Simulation summary

crystal  system  theory  remark  result
an O vacancy near the interface of amorphous SiO2 on amorphous InGaZnO4 (model 2)  0.5 Å into the amorphous InGaZnO4 from interface 2, total charge 0, reaction: among the atoms of the O vacancy + H2, a step that breaks In-Si, Zn-O and H-H and forms In-O, In-O, In-O, In-H, Zn-O, Zn-O and Si-H  HSE06  one path at one site in one model; a more direct path may be much lower; not checked against measurements  forward energy barrier 1.22 eV; reverse barrier 2.15 eV
near-interface Si dangling bond with three C neighbours at nitrided SiO2 on the (0001) and (000-1) faces of 4H-SiC  0.7 Å into the 4H-SiC from interface 1, the Si face, (0001), of 4H-SiC against nitrided SiO2, total charge 0, reaction: Si-H + H2O → Si-OH + H2  r2SCAN  one path at one site in one model; not checked against measurements  forward energy barrier 1.38 eV; reverse barrier 2.64 eV; energy change of the reaction (products minus reactants) -1.26 eV
N DB (backed by 2 Si) near the Si(110)/nitrided SiO2 interface  0.3 Å into the amorphous SiO2 from interface 2, total charge 0, reaction: N• + H2 → N-H + H  RPBE  one path at one site in one model; the released atom ends up bonded, not free; not checked against measurements  forward energy barrier 0.72 eV; reverse barrier 1.72 eV; energy change of the reaction (products minus reactants) -1.00 eV
O vacancy near the monoclinic-HfO2(001)/amorphous-SiO2 interface  2.2 Å into the amorphous SiO2 from interface 1, total charge 0, reaction: among the atoms of Si-Si + HF, a step that breaks Hf-F, O-Si, Si-F, Si-O and Si-H and forms Si-H and Si-F  HISS  one path at one site in one model; a more direct path may be much lower; not checked against measurements  forward energy barrier 2.52 eV; reverse barrier 0.44 eV
an O vacancy near the interface of SiO2 on Si0.75Ge0.25(001) strained to Si  0.9 Å into the Si0.75Ge0.25 from interface 1, total charge 0, reaction: Si-Si + H2 → Si-H + H-Si  r2SCAN+rVV10  one path at one site in one model; the reactants have a lower arrangement; not checked against measurements  forward energy barrier 1.42 eV; energy change of the reaction (products minus reactants) -0.60 eV